Simulation summary

SiH$_{3}$OC(CH$_{3}$)(CHC(CH$_{3}$)(O))(ads) → SiH$_{2}$OC(CH$_{3}$)(CHC(CH$_{3}$)(O))(ads) + H(ads) on CoSi$_{2}$(111) (Si-terminated) by optB88-vdW//rev-vdW-DF2 (remark: not checked against measurements; a lower, chelated state may have been missed) -> reaction energy E$_{rxn}$, non-interacting separate adsorbates -0.83 eV
reaction Al(CH3CH(CH2)CH3)2(Cp)* → Al(CH3CH(CH2)CH3)(Cp)* + CH3CH(CH2)CH3* on Al-terminated RuAl(100) by harmonic transition-state theory on RPBE//rev-vdW-DF2 (remark: the reactant is unbound in this method, so this means little) -> base-10 logarithm of the forward reaction rate constant in s⁻¹ at 200 °C 5.5, base-10 logarithm of the forward reaction rate constant in s⁻¹ at 300 °C 6.7, base-10 logarithm of the forward reaction rate constant in s⁻¹ at 400 °C 7.6
the gas-phase dissociative electron attachment e⁻ + NbF2Cl2 → NbFCl2⁻ + F by B2GP-PLYP-D3(BJ)//ωB97X-D3(BJ) (remark: not checked against measurements) -> thermochemical threshold at 0 K 3.91 eV
bare TiN(100) surface, reaction ZnEt2 → ZnEt* + Et* (dissociative adsorption), in-plane supercell area 1.16 nm² by RPBE//r2SCAN+rVV10 (remark: not checked against measurements) -> adsorption energy of the reactant before it reacts (negative values mean binding) 0.35 eV, reaction energy from separated reactants to product 1.14 eV
gas-phase dipolar dissociation e⁻ + AlCl2(OH2) → AlCl2⁻ + H2O⁺ + e⁻ by CCSD(T)//ωB97X-D3(BJ) (remark: not checked against measurements) -> thermochemical threshold at 0 K 11.01 eV
gas-phase reaction Mo((CH3)3CN)2(N(CH3)2)2 → Mo((CH3)3CN)(N(CH3)2)2 + (CH3)3CN by a collision-limit estimate on ωB97M-V//PBE0-D3(BJ) with Lindemann falloff (remark: not checked against measurements; a ground state's spin is unsure; a species has a lower, rearranged form; the products need a change of spin) -> log k upper limit (base 10, k in s⁻¹) at 300 °C and 100 Pa N$_{2}$ -21.1
amorphous indium gallium zinc oxide with an atomic ratio of In:Ga:Zn = 10:1:1, O atom (bonded to 3 In; 2.76 Å from the defect) at interstitial H (charge -1; as a hydroxyl; nearest metals In at 2.4 Å, In at 2.5 Å, In at 2.6 Å, In at 2.7 Å and In at 2.9 Å) by r2SCAN (remark: such values missed their lab check; a learned potential made the glass; the structure isn't a minimum in HSE06; it may ionize in a larger cell; metals trap two of the electrons, and in HSE06 such forms are almost never as stable as charge +1; includes a lasting rearrangement of the glass) -> C_Q(¹⁷O) 5.72 MHz, electric-field-gradient (EFG) asymmetry η 0.41
CH$_{2}$ on (1×1)-H/Ru(0001), H at fcc sites, molecular adsorbate, areal density 0.99 nm⁻² by rev-vdW-DF2 (remark: a bond of the surface opens) -> minimum C-H distance between adsorbate C and surface H 1.11 Å
NBN adsorbed on Ir(211) by r2SCAN+rVV10//rev-vdW-DF2 (remark: the same calculation in rev-vdW-DF2 missed its lab check) -> ΔE$_{form}$ with NH$_{3}$, BH$_{3}$ and H$_{2}$ gases as the energy reference -0.76 eV
Nb(110) with a terrace Cl density of 4.9 per nm², etch step *NbO + *Cl → NbOCl(g) (the Nb is an adatom, and takes Cl from the terrace), 1.23 nm² slab cell by RPBE//r2SCAN+rVV10 (remark: not checked against measurements; the open-shell product is less sure) -> E$_{des}$ of the gaseous product 3.72 eV
reaction H$_{2}$O* + Br* → HBr* + OH* on the Mo(110) surface by harmonic transition-state theory on optB88-vdW//rev-vdW-DF2 (remark: the same calculation in rev-vdW-DF2 missed its lab check on barriers) -> lg(k$_{f}$/s⁻¹) at 200 °C, site-normalised, unit coverages 0.1, lg(k$_{f}$/s⁻¹) at 300 °C, site-normalised, unit coverages 2.3, lg(k$_{f}$/s⁻¹) at 400 °C, site-normalised, unit coverages 3.9, log10 k$_{b}$ (s⁻¹ per site, unit coverages) at 300 °C 11.6
Ti substituting for Al at the metastable form of the coincidence interface of RuAl(110) with O-terminated α-quartz SiO2(0001), A = 1.26 nm² per solute, coincidence lattice of 10:6 surface meshes, azimuthal rotation 0°, SiO$_{2}$ strained by 1.1% and -1% by r2SCAN (remark: not checked against measurements; an idealized interface, with no sites tried inside the SiO2; the partner has distorted; the clean interface may be only metastable; may not be fully relaxed; the host has moments that may be an artifact; the interface was relaxed in a higher electronic state) -> segregation energy at the most stable site, relative to a substitutional site in bulk RuAl (negative = favorable segregation) 0.03 eV